Within DFT (PBE), cubic perovskite YAlO3 (Pm-3m) is found to have an energy of formation of -3.17 eV per atom. In the lab, YAlO3 (perovskite, Pnma) shows a formation enthalpy of -1813.4 kJ/mol (298 K).

Within DFT (PBEsol), WMoSi2C4 (P3m1, no. 156) (ordering with P3m1 symmetry, 10% of pairs unlike) is found to have an energy of formation of 0.22 eV per atom.

Sc2TaVO8 (I-4, no. 82) was studied in r2SCAN meta-GGA, where its energy of formation equals -3.27 eV per atom.

Within PET-MAD-S 1.6 (machine-learned potential), Nb3AlC2 (P63/mmc, no. 194) is found to have an energy of formation of -0.67 eV per atom.